Within transition-state theory with Eckart tunneling on ωB97M-V//ωB97X-D3(BJ), the gas-phase protolysis Pt(CH3)(cod)(OH) + H2O → Pt(cod)(OH)2 + CH4 (cod: 1,5-cyclooctadiene) (remark: this method missed its lab check on rates) is found to have a log10 of the rate constant in cm³ molecule⁻¹ s⁻¹ (100 °C, high-pressure limit) of -37.2, a log10 of the rate constant in cm³ molecule⁻¹ s⁻¹ (200 °C, high-pressure limit) of -32.4, a log10 of the rate constant in cm³ molecule⁻¹ s⁻¹ (300 °C, high-pressure limit) of -29.2 and a log10 of the rate constant in cm³ molecule⁻¹ s⁻¹ (400 °C, high-pressure limit) of -26.9.
Within transition-state theory with Eckart tunneling on PBE0-D3(BJ)//ωB97X-D3(BJ), the gas-phase abstraction BBr3 + GeH3 → BBr2 + GeH3Br is found to have a log10 of the rate constant in cm³ molecule⁻¹ s⁻¹ (100 °C, high-pressure limit) of -20.9, a log10 of the rate constant in cm³ molecule⁻¹ s⁻¹ (200 °C, high-pressure limit) of -19.4, a log10 of the rate constant in cm³ molecule⁻¹ s⁻¹ (300 °C, high-pressure limit) of -18.3 and a log10 of the rate constant in cm³ molecule⁻¹ s⁻¹ (400 °C, high-pressure limit) of -17.6.
Within transition-state theory with Eckart tunneling on r2SCAN-D4//ωB97X-D3(BJ), the homogeneous gas reaction in which SiBr₃CH₃ and Al(CH₃)₃ swap ligands to yield SiBr₂(CH₃)₂ and Al(CH₃)₂Br (remark: not checked against measurements) is found to have a log10 of the rate constant in cm³ molecule⁻¹ s⁻¹ (100 °C, high-pressure limit) of -27.1, a log10 of the rate constant in cm³ molecule⁻¹ s⁻¹ (200 °C, high-pressure limit) of -24.7, a log10 of the rate constant in cm³ molecule⁻¹ s⁻¹ (300 °C, high-pressure limit) of -23.1 and a log10 of the rate constant in cm³ molecule⁻¹ s⁻¹ (400 °C, high-pressure limit) of -21.9.
the homogeneous gas reaction in which SnCl₂ and SiH₂I₂ swap ligands to yield SnClI and SiH₂ClI was studied in transition-state theory with Eckart tunneling on ωB97M-V//ωB97X-D3(BJ) (remark: not checked against measurements), where its log10 of the rate constant in cm³ molecule⁻¹ s⁻¹ (100 °C, high-pressure limit) equals -20.8, its log10 of the rate constant in cm³ molecule⁻¹ s⁻¹ (200 °C, high-pressure limit) equals -19.7, its log10 of the rate constant in cm³ molecule⁻¹ s⁻¹ (300 °C, high-pressure limit) equals -18.9 and its log10 of the rate constant in cm³ molecule⁻¹ s⁻¹ (400 °C, high-pressure limit) equals -18.3.
the gas-phase abstraction Pt(CH3)2(cod) + NH2 → Pt(CH2)(CH3)(cod) + NH3 (cod: 1,5-cyclooctadiene) was studied in transition-state theory with Eckart tunneling on PBE0-D3(BJ)//ωB97X-D3(BJ) (remark: not checked against measurements), where its log10 of the rate constant in cm³ molecule⁻¹ s⁻¹ (100 °C, high-pressure limit) equals -13.8, its log10 of the rate constant in cm³ molecule⁻¹ s⁻¹ (200 °C, high-pressure limit) equals -13.7, its log10 of the rate constant in cm³ molecule⁻¹ s⁻¹ (300 °C, high-pressure limit) equals -13.6 and its log10 of the rate constant in cm³ molecule⁻¹ s⁻¹ (400 °C, high-pressure limit) equals -13.5.
the bimolecular oxidative-addition reaction between CoH(PF₃)₃(g) and SiH₂Cl₂(g) producing CoH(SiH₂Cl)Cl(PF₃)₃(g) was studied in transition-state theory with Eckart tunneling on PW6B95-D3(BJ)//ωB97X-D3(BJ) (remark: the same calculation in ωB97M-V missed its lab check on rates; overstated, as the saddle lies below the reactants; may be far slower at low pressure), where its log10 of the rate constant in cm³ molecule⁻¹ s⁻¹ (100 °C, high-pressure limit) equals -15.4, its log10 of the rate constant in cm³ molecule⁻¹ s⁻¹ (200 °C, high-pressure limit) equals -15.6, its log10 of the rate constant in cm³ molecule⁻¹ s⁻¹ (300 °C, high-pressure limit) equals -15.7 and its log10 of the rate constant in cm³ molecule⁻¹ s⁻¹ (400 °C, high-pressure limit) equals -15.8.
the reaction of Ta(CH₃O)Br₄ with CH₃OH to form Ta(CH₃O)₂Br₃ and HBr in the gas phase was studied in transition-state theory with Eckart tunneling on PW6B95-D3(BJ)//ωB97X-D3(BJ) (remark: the same calculation in ωB97M-V missed its lab check on rates; overstated, as the saddle lies below the reactants), where its log10 of the rate constant in cm³ molecule⁻¹ s⁻¹ (100 °C, high-pressure limit) equals -14.4, its log10 of the rate constant in cm³ molecule⁻¹ s⁻¹ (200 °C, high-pressure limit) equals -14.5, its log10 of the rate constant in cm³ molecule⁻¹ s⁻¹ (300 °C, high-pressure limit) equals -14.5 and its log10 of the rate constant in cm³ molecule⁻¹ s⁻¹ (400 °C, high-pressure limit) equals -14.5.
the vapor-phase abstraction reaction of Al(CH₃)₂Cl with fluorine atoms producing Al(CH₂)(CH₃)Cl and HF was studied in transition-state theory with Eckart tunneling on PBE0-D3(BJ)//ωB97X-D3(BJ) (remark: in ωB97M-V at 300 °C it's limited by collisions, so only an upper bound; overstated, as the saddle lies below the reactants; the pair may be trapped as a complex), where its log10 of the rate constant in cm³ molecule⁻¹ s⁻¹ (100 °C, high-pressure limit) equals -9.3, its log10 of the rate constant in cm³ molecule⁻¹ s⁻¹ (200 °C, high-pressure limit) equals -9.2, its log10 of the rate constant in cm³ molecule⁻¹ s⁻¹ (300 °C, high-pressure limit) equals -9.2 and its log10 of the rate constant in cm³ molecule⁻¹ s⁻¹ (400 °C, high-pressure limit) equals -9.1.
the gas-phase protolysis MnCp2 + CH3SH → Mn(CH3S)Cp + CpH was studied in transition-state theory with Eckart tunneling on PBE0-D3(BJ)//ωB97X-D3(BJ) (remark: the same calculation in ωB97M-V missed its lab check on rates; a ground state's spin is unsure), where its log10 of the rate constant in cm³ molecule⁻¹ s⁻¹ (100 °C, high-pressure limit) equals -14.6, its log10 of the rate constant in cm³ molecule⁻¹ s⁻¹ (200 °C, high-pressure limit) equals -14.5, its log10 of the rate constant in cm³ molecule⁻¹ s⁻¹ (300 °C, high-pressure limit) equals -14.4 and its log10 of the rate constant in cm³ molecule⁻¹ s⁻¹ (400 °C, high-pressure limit) equals -14.3.
Within transition-state theory with Eckart tunneling on PBE0-D3(BJ)//ωB97X-D3(BJ), the gas-phase abstraction Ir(CH3NC(CH3)NCH3)(CO)₂ + O → Ir(CH₃NC(CH₃)NCH₂)(CO)₂ + OH (Me-amd: N,N'-dimethylacetamidinate) (remark: not checked against measurements; in ωB97M-V at 300 °C it's limited by collisions, so only an upper bound; overstated, as the saddle lies below the reactants; the pair may be trapped as a complex) is found to have a log10 of the rate constant in cm³ molecule⁻¹ s⁻¹ (100 °C, high-pressure limit) of -9.2, a log10 of the rate constant in cm³ molecule⁻¹ s⁻¹ (200 °C, high-pressure limit) of -9.2, a log10 of the rate constant in cm³ molecule⁻¹ s⁻¹ (300 °C, high-pressure limit) of -9.2 and a log10 of the rate constant in cm³ molecule⁻¹ s⁻¹ (400 °C, high-pressure limit) of -9.2.
Within transition-state theory with Eckart tunneling on PBE0-D3(BJ)//ωB97X-D3(BJ), the gas-phase abstraction Ti(CH3CH(CH3)O)4 + CH3 → Ti(CH3CH(CH3)O)3(CH3C(CH3)O) + CH4 (remark: not checked against measurements) is found to have a log10 of the rate constant in cm³ molecule⁻¹ s⁻¹ (100 °C, high-pressure limit) of -14.2, a log10 of the rate constant in cm³ molecule⁻¹ s⁻¹ (200 °C, high-pressure limit) of -13.9, a log10 of the rate constant in cm³ molecule⁻¹ s⁻¹ (300 °C, high-pressure limit) of -13.6 and a log10 of the rate constant in cm³ molecule⁻¹ s⁻¹ (400 °C, high-pressure limit) of -13.4.
Within transition-state theory with Eckart tunneling on PW6B95-D3(BJ)//ωB97X-D3(BJ), the protonolysis channel of the gas-phase Ga(CH₃)₃ + (CH₃)₃CNH₂ reaction leading to Ga((CH₃)₃CNH)(CH₃)₂ + CH₄ (remark: the same calculation in ωB97M-V missed its lab check on rates) is found to have a log10 of the rate constant in cm³ molecule⁻¹ s⁻¹ (100 °C, high-pressure limit) of -23.6, a log10 of the rate constant in cm³ molecule⁻¹ s⁻¹ (200 °C, high-pressure limit) of -22.0, a log10 of the rate constant in cm³ molecule⁻¹ s⁻¹ (300 °C, high-pressure limit) of -20.8 and a log10 of the rate constant in cm³ molecule⁻¹ s⁻¹ (400 °C, high-pressure limit) of -19.9.